{"formula": "In3Al2GaP5As", "sg": "P1", "xc": "SCAN", "remark": "doubtful: it includes the strain energy of another functional's geometry", "ΔH_mix relative to In3Ga3P5As (Cm) and In3Al3P5As (Cm) [meV atom⁻¹]": 1.240}